Simulation summary

A C atom (bonded to H, N and 2 C; one of 2 alike) of intact adsorbed SiH3(NiPr2) on bare TiO2 anatase (101) surface (surface coverage 0.86 nm⁻²) was studied in r2SCAN on r2SCAN+rVV10 geometries, where its ground-state q_Bader(C) equals 0.39 e, its Bader charge on C in the core-hole state, including the charge of the hole equals -0.73 e, its ΔN_Bader of the adsorbate (core-hole state minus ground state, overestimates charge transfer) equals 0.08 and its highest minus lowest initial-state C 1s core-level shift (CLS) among like atoms equals 0.12 eV.
Within hybrid DFT (HSE06), a pair made of substitutional nitrogen on the oxygen site and substitutional lanthanum on the hafnium site in HfZrO4 [Pc] (ordered alloy, ground-state structure in each charge state) (remark: the pair may not be bound; its two charges lie on unlike sites or axes; not checked against measurements) is found to have a (0/-2) charge transition level above the VBM at -1.5% hydrostatic volume change of 2.374 eV, a (0/-2) charge transition level above the VBM at +1.5% hydrostatic volume change of 2.295 eV, a CTL (0/-2) referenced to the valence band edge, -2% in-plane biaxial strain on (001) of 2.469 eV, a CTL (0/-2) referenced to the valence band edge, +2% in-plane biaxial strain on (001) of 2.217 eV, a (0/-2) charge transition level above the VBM at -1% strain under uniaxial stress along [100] of 2.308 eV and a (0/-2) charge transition level above the VBM at +1% strain under uniaxial stress along [100] of 2.353 eV.
the neutral complex [La(HO2)2(OH)(H2O)3] in water (roughly dodecahedral, singlet, ligand bound by 2 O and 2 OH, protonated at coordinated O ×2; ligand, in any protonation state: peroxide) was studied in B3LYP-D4/C-PCM with no outer waters, where its O-H bond distance (most positive H) equals 0.971 Å, its ZPVE equals 298.2 kJ mol⁻¹ and its CN_La equals 8.
Within rev-vdW-DF2, *N2O → *N2 + *O on PF3*-precovered Ir(111), 2.9 PF3* nm⁻² (surface cell area 1.03 nm²) is found to have a r(N···O) of the scissile bond in the transition structure of 1.51 Å, an absolute value of the transition-state imaginary frequency, frozen slab of 433 cm^-1, a net adsorbate charge at the transition state from Bader analysis of -0.73 e and a zero-point energy correction to the forward activation energy of -0.03 eV.
Within DD-PBE0 on HSE06 geometries, a pair made of a substitutional platinum impurity and a substitutional indium impurity in diamond cubic Si [Fd-3m] (charge 0, spin 1/2, about Cs symmetry, nucleus: Si with 4 Si at 2.34 to 2.36 Å, 6.13 Å from the atom with the most spin, mean of 2 alike) is found to have a Voronoi spin population of the atom of 0.036 electrons.
an extra Pt atom in amorphous Ta2N (relaxed from the largest voids, mean over sites) was studied in PBEsol on r2SCAN geometries (remark: not checked against measurements; a learned potential made the glass; an estimate, as the glass settled further at some sites), where its solution energy referenced to bulk Pt equals -0.83 eV.
Within HSE06 on r2SCAN geometries, Ca_Ga at an a-type edge threading dislocation in GaN [P63mc] (Burgers vector 1/3⟨11-20⟩, line along [0001], glide plane (1-100), core structure: 8 ring, one defect per 10.4 Å of line) (remark: the same calculation in r2SCAN missed its lab check in Si; the clean core has a lower form, which was corrected for; the core shifts or is rebuilt, so it depends on the defects' spacing) is found to have a segregation energy to the dislocation for charge state -1, sign chosen so that positive means attraction of 3.07 eV and a segregation energy to the dislocation for charge state 0, sign chosen so that positive means attraction of 3.95 eV.
the gas-phase reaction Ru(cymene) + Si(OH)(NH2)3 → RuH(OSi(NH2)3)(cymene) (second reactant: a molecular model of a silanol on nitride; surface modeled: silicon nitride; cymene: p-cymene) was studied in ωB97X-D3(BJ) (remark: the new group bends back onto the metal, which a surface may not allow), where its product Mayer bond order for the newly created Ru–O bond equals 0.50.
An O atom (bonded to 1 In and 2 Ga at 1.83 to 2.12 Å) in amorphous indium gallium zinc oxide with an atomic ratio of In:Ga:Zn = 2:3:1 (quenched structure 7, no defects) was studied in LAK on r2SCAN geometries (remark: such values missed their lab check; a learned potential made the glass), where its ¹⁷O quadrupole coupling C_Q (eQV_zz/h) equals 5.02 MHz.
An O atom (of a hydroxyl; neighbours Zn at 2.02 Å (which has 4 O), Zn at 2.09 Å (4 O), In at 2.33 Å (6 O); H at 0.967 Å; 0.97 Å from the defect) at interstitial H (charge +1; as a hydroxyl; nearest metals Zn at 2.4 Å, Zn at 2.5 Å, Zn at 2.5 Å, In at 2.8 Å and Zn at 2.9 Å) in amorphous In-Zn-O with In:Zn = 2:1 (1 eV line broadening, absolute energy scale set by the measured peak of ZnO) was studied in r2SCAN with half a core hole (remark: not checked against measurements; a learned potential made the glass), where its O K-edge XANES peak cross-section (only peak) equals 1.30 Mb.
Within RPBE at r2SCAN's lattice, Be on Ga's site next to interstitial Li in zinc-blende GaAs [F-43m] (charge 0, C3v symmetry, local vibrational mode: the 2nd highest of 4, 2-fold degenerate) (remark: may depend on the cell's size and k-points) is found to have a harmonic vibrational wavenumber of 446 cm^-1.
Within hybrid DFT (HSE06), Pt on Zn's site in zinc-blende ZnSe [F-43m] (remark: a charge may not be stable) is found to have a lower limit of the stable charge states of -2 e.
Si3Ge (P-4m2) with B on 0.521% of the Si sites (1.9×10²⁰ cm⁻³) (ordered alloy, periodic array of neutral dopants, site beside 4 Si, at the undoped r2SCAN lattice, site symmetry -42m, no spin-orbit coupling) was studied in DFT (r2SCAN) (remark: not checked against measurements; another form is close in energy, and other methods may prefer it), where its band velocity renormalization v/v_undoped at the Fermi surface (corrected for Brillouin-zone folding) equals 1, its fraction of spectral weight remaining in the unfolded band at the Fermi surface (FS) equals 96 %, its B-derived fraction of the band at the Fermi level EF equals 0.8 % and its site-projected band weight at the Fermi surface (replaced atom, before doping) equals 0.3 %.
indium- and molybdenum-doped TiO2 anatase (2 In and 1 Mo in place of titanium in 16 formula units) (lowest-energy configuration found, zero stress, space group C2, axes of the ideal anatase cell with a ≤ b) was studied in PBEsol on r2SCAN+rVV10 geometries (remark: this method missed its lab check), where its optical dielectric constant along the a axis equals 6.45, its electronic dielectric constant ε∞ along b equals 6.45 and its ε∞ (E ∥ c) equals 5.94.
gaseous BClI (name: chloroiodoboron) was studied in binary-encounter-Bethe (BEB) theory on G0W0 levels//ωB97X-D3(BJ) (remark: not checked against measurements), where its electron energy at the peak of the ionisation cross section equals 60 eV.
The recoil ejection of Cu from the surface of (111) surface of copper, initially bare, with 4.6 fluorine atoms added per square nanometer (Cu given momentum along the outward surface normal, 9 Cu-Cu and 1 Cu-F bonds to the rest of the surface, Δz = 1.45 Å below the highest atom, 0.66 nm² cell, 0 K) was studied in DFT (r2SCAN) (remark: this method missed its lab check on differences between elements' cohesive energies), where its unrelaxed removal energy of neutral Cu (all atoms fixed) equals 4.56 eV.
Within r2SCAN + transition-state theory with a kT/h prefactor, a near-interface Si dangling bond backed by three O, SiO2 on Si0.75Ge0.25(001) strained to Si (3.6 Å into the amorphous SiO2 from interface 2, total charge 0, reaction: Si-H + H2S → Si-SH + H2) (remark: one path at one site in one model; the products have a lower arrangement; not checked against measurements) is found to have a log10(k_rev/s⁻¹) with zero-point energy correction at 125 °C of -11.6 and a log10(k_rev/s⁻¹) with zero-point energy correction at 400 °C of -1.4.
Within binary-encounter-Bethe (BEB) theory on G0W0 levels//ωB97X-D3(BJ), gaseous HfF4(OH2) (name: aquatetrafluorohafnium) (remark: not checked against measurements) is found to have a maximum of the total ionization cross section σ_ion(E) for electron collisions of 10.8 Å² and an electron energy at the peak of the ionisation cross section of 110 eV.
Within r2SCAN+rVV10, Ca/Ta co-doped tetragonal HfO2 (P42/nmc) with 6.25% Ca and 12.5% Ta on the cation sites (no applied stress, one SQS realization with cell contents Hf26Ta4Ca2O64) (remark: this method missed its lab check; the tetragonal cell is distorted, and is tetragonal only on average) is found to have a total energy relative to the ferroelectric orthorhombic phase (Pca21) of 48.3 meV per formula unit.
the reaction Rh(EtCp)* + O* → Rh* + cyclo[C(CH2CH3)CH(O)CHCHCH]* on Rh(100) was studied in rev-vdW-DF2 (remark: the saddle is only one stage's, and another may be higher; DFT didn't follow the whole path), where its r(Rh···C) of the scissile bond in the transition structure equals 2.08 Å, its carbon-oxygen distance in the activated complex (bond being formed) equals 2.01 Å, its absolute value of the transition-state imaginary frequency, frozen slab equals 367 cm^-1, its net adsorbate charge at the transition state from Bader analysis equals -0.49 e and its zero-point energy correction to the forward activation energy equals -0.03 eV.
A pair made of substitutional beryllium on the boron site and antisite boron on the nitrogen sublattice in hexagonal BN (at the measured lattice, charge 0, spin 1/2, about Cs symmetry, nucleus: N with 3 B at 1.49 Å and 1 Be at 1.92 Å, 3.6 Å from the atom with the most spin) was studied in hybrid DFT (HSE06), where its p contribution to the site's PAW-sphere spin magnetisation equals 0.005 electrons.
gaseous BMe2(Me-amd) (name: (N,N'-dimethylacetamidinato)dimethylborane) was studied in ωB97M-V//ωB97X-D3(BJ), where its proportion of N 2p character in the vertically ionised molecular orbital equals 84 %, its proportion of H 1s character in the vertically ionised molecular orbital equals 11 % and its root-mean-square radius of the orbital emptied on vertical ionisation equals 1.8 Å.
Within PBEsol on r2SCAN geometries, substitutional cadmium on the carbon site in HfC [Fm-3m] (rich limits from the elemental reference phases or the onset of spontaneous vacancy formation, neglecting secondary compound phases) (remark: not checked against measurements) is found to have a solution energy of Cd under Hf-rich conditions, relative to bulk Cd of 4.54 eV and a solution energy of Cd under C-rich conditions, relative to bulk Cd of 5.75 eV.
Within DFT (r2SCAN), a native aluminum interstitial in wurtzite AlN [P63mc] (charge state 0, Cs symmetry) is found to have a length of the shortest Al–N bond at the defect center in a supercell of 72 lattice sites with single-k-point sampling of 1.853 Å and a net integrated spin magnetization of 1 Bohr magnetons.